crystal & space group & system & theory & remark & E$_f$(ε) − E$_f$(0) for charge state q = +1 with E$_F$ at the VBM, biaxial strain ε = -2% in the (001) plane, most favorable orientation [meV] \\
\hline
diamond-cubic Ge & Fd-3m & vacancy of Ge next to interstitial F, in its lowest form at each charge & HSE & it may have changed its form & -252 \\